## Ti2TaNbC3 [R3m], (11-20) surface plane, film thickness 7.7 Å
SG4 results
remark: doubtful: it includes the strain energy of another functional's geometry
γ_surf: 3.5 J/m^2

## Sn4TeS7, neutral Sn vacancy (next to 6 S) in a sheet, 36-atom cell, from the pure elements
GGA-PBEsol results
formation energy: 3.8 eV